the Bethe-Salpeter equation for an X-ray absorption spectrum (on r2SCAN's bands) run on TFE (P2₁/c) finished: C K-edge XANES first-peak cross section (BSE) = 7.10 Mb
the Bethe-Salpeter equation for an X-ray absorption spectrum (on r2SCAN's bands) run on HgC₄F₆ (P-1) (remark: at one of C's 2 sites) finished: C K-edge XANES first-peak cross section (BSE) = 7.00 Mb
the Bethe-Salpeter equation for an X-ray absorption spectrum (on r2SCAN's bands) run on fluoranil (P2₁/c) (remark: at one of C's 3 sites) finished: C K-edge XANES first-peak cross section (BSE) = 4.30 Mb
the Bethe-Salpeter equation for an X-ray absorption spectrum (on r2SCAN's bands) run on Ho2CF2 (P-3m1) finished: C K-edge XANES first-peak cross section (BSE) = 2.37 Mb